Calculated properties

We ran one-shot HSE06 on r2SCAN+rVV10 orbitals and geometries on a free-standing (100) film of 6 cation layers cut from rutile (P42/mnm) TiO2 (2×2 cell, with 1 × (3 O replaced by 2 N) on each face per 54 Å² cell) (remark: not checked against measurements; these methods wrongly put other TiO2 phases below rutile) and found that its energy referenced to the bulk rutile-type (P42/mnm) phase and free NH3 and H2O molecules at 0 K is 573.7 meV per cation.
We ran PBE0-D3(BJ)/SMD//B3LYP-D4 on water-induced Zr–O bond scission in aqueous Zr(OH)3-OZr(OH)3 (a molecular model of ZrO2) (1 extra explicit H2O, pure water with no added etchant, hydrolytic mechanism) (remark: this method missed its lab check; includes the metal's uptake of water; the metal may hold too few waters; forms with a further bridge, which can be much lower, were left out) and found that its G(reactant complex) − G(separated reactants) at 25 °C is -21.0 kJ/mol, its transition-state Gibbs energy with respect to the separated reactants (Zr–O scission, 25 °C) is 25.0 kJ/mol and its ΔG of the product complex vs. separated reactants (25 °C) is 18.8 kJ/mol.
When a surface Co atom (bonded to H and 9 Co, and to C of the adsorbate; 0.1 Å above the adsorbate-free surface's top heavy atom) beside intact adsorbed AlMe2Cl on clean Co(0001) (1.19 nm⁻² coverage) is calculated with r2SCAN ΔSCF on r2SCAN+rVV10 geometries (remark: its lab check passed, but had no case like this; partly dissociated, with a bond stretched by over 18%; at best metastable, as a reacted form is lower; about the mean of a spin-split line), the XPS chemical shift of Co 2p3/2 from the substrate component is -0.07 eV, the Co 2p3/2 XPS shift due to initial-state effects, measured from the substrate's own peak is -0.15 eV and the final-state relaxation term in BE(Co 2p3/2) − BE(substrate Co 2p3/2) is 0.08 eV.
When Al on Si's site next to Au on Si's site in diamond cubic Si (space group Fd-3m) (charge 0, spin 1, about C3v symmetry, nucleus: Si with 3 Si at 2.34 to 2.36 Å and 1 Au at 2.42 Å, 2.42 Å from the atom with the most spin, mean of 3 alike) is calculated with DFT-HSE06 (remark: the ground state is unsure; the isotropic part lacks core polarization), the ²⁹Si Fermi contact term is -34.9 MHz and the axial spin-dipolar term b of the ²⁹Si A-tensor (A∥ = a_iso + 2b) is -15.0 MHz.
When the elementary step SiH2I2* → SiH2I* + I* on the Si-precovered (15.8 per nm²) Si-terminated PtSi(011) surface, axes b < a < c (surface cell area 1.58 nm²) is calculated with harmonic transition-state theory on rev-vdW-DF2 (remark: this method missed its lab check on clean surfaces' barriers; the surface itself rearranges; the layer rearranges into a lower form than its reference; the search may have missed a lower arrangement of the layer), the log₁₀(k_−1/s⁻¹), reverse step, per site with θ = 1 for each reacting adsorbate, T = 300 °C is -1.7.
We ran PW6B95-D3(BJ)//ωB97X-D3(BJ) on the gas-phase ligand-exchange reaction Rh(CH2CHCH2)(CO)2 + GeH4 → RhH(CO)2 + GeH3CH2CHCH2 (remark: not checked against measurements) and found that its relative enthalpy ΔH of the singlet TS in step 1 of 2 at 298 K (separated reactants as zero) is 16.3 kJ/mol.
When an H atom (neighbours Zn at 1.62 Å (which has 3 O), In at 1.80 Å (5 O); nearest O at 2.64 and 2.72 Å; H at 1.90 Å) at an O vacancy holding two H (charge 0; as two H on metals; the missing O was bonded to 2 In, 1 Ga and 1 Zn; nearest metals Zn at 2.1 Å, In at 2.2 Å, Ga at 2.3 Å, In at 2.4 Å and In at 3.3 Å) in amorphous In-Ga-Zn-O (In:Ga:Zn = 1:2:1) is calculated with LAK on r2SCAN geometries (remark: such values missed their lab check, which had only other elements; a learned potential made the glass), the nuclear quadrupole coupling constant C_Q of ²H is 0.095 MHz and the electric-field-gradient (EFG) asymmetry η is 0.15.
When the reaction Ru(CH2CHCHCH2)(PhEt)* → Ru(CH2CHCHCH2)* + PhEt* on Ru(10-15) precovered with 11.8 H per nm² (1.69 nm² cell, PhEt: ethylbenzene) is calculated with harmonic transition-state theory on rev-vdW-DF2 (remark: this method missed its lab check on clean surfaces' barriers; an adsorbate's ring lies on the surface, and has nearly left its metal; may be too fast, as any rise to the separated fragments isn't counted), the log10 of the forward rate coefficient in s⁻¹ at 200 °C is 11.2, the log10 of the forward rate coefficient in s⁻¹ at 300 °C is 11.6 and the log10 of the forward rate coefficient in s⁻¹ at 400 °C is 11.8.
When the band of the torsion of OH bonded to Hf (the higher in wavenumber of 2 such; one mode per cell) at the reacting site before the step O-Hf(C5H5)(OH)2* + H2O → O-Hf(OH)3* + CpH (earlier: HfCp(NMe2)3 binds at O-H and loses NMe2 as HNMe2, then H2O replaces the grafted group's NMe2 with OH, releasing HNMe2 (twice)) on hydroxylated α-cristobalite SiO2(101) (single silanols, 4.9 OH/nm²) (cell area 1.6 nm²) is calculated with r2SCAN+rVV10 (remark: not checked against measurements; less sure, as it couples to atoms that were held), the integrated IR absorption intensity per cell, polarised along the surface normal is 53 km/mol.
When a surface Y atom (bonded to 5 O, and to Cl of the adsorbate; 1.5 Å below the adsorbate-free surface's top heavy atom; one of 3 alike) beside the adsorbed product of the step O-H* + TiCl4 → O-TiCl3* + HCl on hydroxylated bixbyite Y2O3(111), with 3.1 bridging OH per nm² (coverage 0.52 per nm²) is calculated with r2SCAN ΔSCF on r2SCAN+rVV10 geometries (remark: its lab check passed, but had no case like this; its calibration, in a metal, may not carry over; the product may have lower forms; less sure for a transition metal in a compound), the Y 3d5/2 BE (vs. E_vac of the adsorbate-free surface, one-point calibration to experiment) is 160.31 eV.
We ran DFT-r2SCAN on calcium impurity atoms dissolved in nickel silicide (Ni3Si) (space group Pm-3m) (chemical potentials bounded by the elemental phases or spontaneous vacancy formation, competing compounds not considered) (remark: this method missed its lab check; this route is in doubt) and found that its equilibrium activation energy Q for diffusion via Ni vacancies in the Ni-rich limit, measured from its lowest-energy site is 3.90 eV and its Q (V_Ni mechanism, equilibrium, Si-rich, from the most stable site) is 1.67 eV.
When a Ti–La defect pair (Ti_Hf–La_Zr) in ordered Hf0.5Zr0.5O2 (space group Pc) (chemically ordered alloy, most stable configuration at every charge state) is calculated with DFT-r2SCAN (remark: the supercell may bias an open shell's anisotropy; not checked against measurements), the lowest eigenvalue of the elastic dipole tensor in charge state -2, with the Fermi level at the VBM (positive for lattice expansion) is 11.6 eV, the P_2 (principal elastic dipole components ordered P_1 ≤ P_2 ≤ P_3, positive = expansive), q = -2, E_F = E_VBM is 16.5 eV and the largest principal value of the elastic dipole tensor in charge state -2 with the Fermi level at the VBM (positive for lattice expansion) is 25.2 eV.
We ran r2SCAN on r2SCAN+rVV10 geometries on the reaction Si-O + H2 → Si-H + H-O of one molecule with one Si-O bond in Zn2SiO4 (amorphous) (at a 1.6 Å scissile bond chosen as representative, where the attacked silicon has 4 O ligands and the leaving oxygen binds 1 Si and 2 Zn at 96° and 149° to the bond) (remark: barely checked against measurements; a learned potential made the glass; other bonds change too; probably about 0.2 eV too low, to judge by coupled cluster on molecules; the search is unsure in glasses with a metal; reducing the cations instead may be far more favourable; the attacked bond doesn't fully break) and found that its transition-state energy relative to the gas-phase molecule and pristine glass is 1.89 eV and its E_act with respect to the molecule's most favorable state next to the bond is 1.68 eV.
When an O vacancy with added H near the interface of amorphous Hf0.5Zr0.5O2 on amorphous SiO2 (0.3 Å into the amorphous Hf0.5Zr0.5O2 from interface 1) is calculated with DFT-r2SCAN (remark: one site in one model; the passivant doesn't stay bonded at the defect; includes a wider rearrangement of the stack; the same calculation in HSE06 missed its lab check), the +3/+1 trap level above the valence band edge of amorphous Hf0.5Zr0.5O2 is 1.76 eV.
When an ordered monolayer of the carboxylic acid C7H6O2 (R-COOH → RCOO* + ½ H2, R = phenyl) on bare CoSi2(111), ending in a Si-Co-Si trilayer (4.1 × 10¹⁴ molecules/cm², 2 per cell) is calculated with rev-vdW-DF2 (remark: not checked against measurements), the energy of reaction per attached molecule starting from the unfunctionalised substrate and the gas (negative if downhill) is -1.68 eV, the area-normalised energy of reaction between the uncoated substrate and the vapour (negative when exothermic) is -6.9 eV/nm² and the substrate work function before coating is 5.32 eV.
We ran DFT-r2SCAN on an O atom (bonded to 1 In and 3 Zn; 3.82 Å from the defect) at an O vacancy holding one H (charge -1; as H on metal; the missing O was bonded to 2 In and 2 Zn; nearest metals Zn at 1.8 Å, In at 1.9 Å, In at 1.9 Å, Zn at 2.5 Å and Zn at 3.1 Å) in amorphous In-Ga-Zn-O (In:Ga:Zn = 5:1:6) (remark: not checked against measurements; a learned potential made the glass; the structure isn't a minimum in HSE06; metals trap two of the electrons, and in HSE06 such forms are almost never as stable as charge +1; without the cell's charged background, about 0.2 eV higher per unit of positive charge; with the core hole its sign may differ) and found that its initial-state O 1s core-level binding energy shift relative to the O average in the defect-free film is -0.08 eV and its initial-state O 1s core-level binding energy shift relative to the same atom in the defect-free structure is 0.09 eV.
We ran r2SCAN+rVV10 on interstitial Pd in wurtzite CdS (space group P63mc) (remark: the spin is unsure; a lower state may be missing) and found that its number of unpaired electrons in the +2 charge state is 2, its number of unpaired electrons in the +1 charge state is 1, its number of unpaired electrons in the 0 charge state is 0.0, its m_loc(Pd), q = +2, PAW-sphere projection is 0.97 μ_B and its m_loc(Pd), q = +1, PAW-sphere projection is 0.45 μ_B.
When an O atom (bonded to 3 Ga; 3.79 Å from the defect) at interstitial H (charge +1; as a hydroxyl; nearest metals Ga at 2.4 Å, Ga at 2.4 Å, Ga at 2.6 Å, Zn at 2.7 Å and Zn at 3.1 Å) in amorphous Ga-Zn oxide (Ga:Zn = 5:1) is calculated with DFT-r2SCAN (remark: not checked against measurements; a learned potential made the glass; without the cell's charged background, about 0.2 eV higher per unit of positive charge; with the core hole its sign may differ), the initial-state O 1s core-level binding energy shift relative to the O average in the defect-free film is -0.36 eV and the initial-state O 1s core-level binding energy shift relative to the same atom in the defect-free structure is -0.36 eV.
We ran DD-RSH-CAM on substitutional Ru on the Mg site in MgAl2O4 spinel and found that its shortest Ru–O bond length, q = +4 is 1.73 Å, its displacement of Ru from the lattice site in charge state +4 is 0.00 Å, its shortest Ru–O bond length, q = +3 is 1.79 Å, its displacement of Ru from the lattice site in charge state +3 is 0.01 Å, its shortest Ru–O bond length, q = +2 is 1.87 Å and its displacement of Ru from the lattice site in charge state +2 is 0.00 Å.
When B on C's site next to Mg on Si's site in 4H-SiC (space group P63mc) (on the hexagonal site of C and the hexagonal site of Si, net spin 0 μB at charge +3 and 1 μB at charge +2, in a metastable form at charge +2) is calculated with HISS + one-dimensional multiphonon theory with HSE06 coupling (remark: it has rearranged away from the named sites; the same atoms are lower as another defect; one charge is never the lowest (negative U); the repulsion is overstated; such values missed their lab check badly, and real capture can be far faster), the hole capture cross section by direct multiphonon emission at 300 K for the defect in charge state +2 is 3.3e-23 cm².
When the recoil ejection of Si from the surface of bare NiSi(010), in the setting Pnma, whose b is the shortest axis (kick along the outward normal to the Si atom, which has 4 Si-Ni and 1 Si-Si bonds to the surface and lies 0.01 Å below the highest atom, 1.13 nm² cell at 0 K) is calculated with RPBE on r2SCAN geometries (remark: not checked against measurements), the unrelaxed removal energy of neutral Si (all atoms fixed) is 5.37 eV.
When a surface Hf atom (bonded to 4 O and 2 F, and to Cl of the adsorbate; 1.1 Å below the adsorbate-free surface's top heavy atom) beside reacted SiCl4 (split into Cl3Si (on Hf and O) and Cl (on Hf)) on fluorinated (001) surface of monoclinic HfO2 with a bridging F coverage of 7.6 nm⁻² (0.95 nm⁻² coverage) is calculated with PBEsol ΔSCF on r2SCAN+rVV10 geometries (remark: its lab check passed, but had no case like this; one of several forms of this termination; the surface is metastable, as it has a lower form; its calibration, in a metal, may not carry over; other products may be lower; less sure for a transition metal in a compound), the Hf 4f7/2 BE (vs. E_vac of the adsorbate-free surface, one-point calibration to experiment) is 22.25 eV.
We ran DD-RSH-CAM on substitutional Pd on the Ga site in ordered Ga0.125Al0.875N (space group Cm) (alloy with ordered site occupancies) (remark: less sure for a partly filled d or f shell) and found that its transition level ε(2+/+) measured from the VBM is 0.53 eV, its transition level ε(2+/+) measured down from the CBM is 5.46 eV, its transition level ε(+/0) measured from the VBM is 1.36 eV, its transition level ε(+/0) measured down from the CBM is 4.62 eV, its transition level ε(0/-) measured from the VBM is 2.95 eV and its transition level ε(0/-) measured down from the CBM is 3.04 eV.
We ran PBEsol on rescaled r2SCAN geometries on a free-standing 0.45 nm diameter [111] nanowire of Nb3Al (space group Pm-3n) (8 atoms per repeat, as Al2Nb6) (remark: partly reconstructed from the ideal cut; functionals differ widely on its moments) and found that its maximum magnetic moment per atomic site is 0.63 μ_B, its lowest signed atom-resolved magnetic moment (positive along the largest moment) is -0.17 μ_B and its Σμ_i over all atoms in the 8-atom cell is 0.65 μ_B.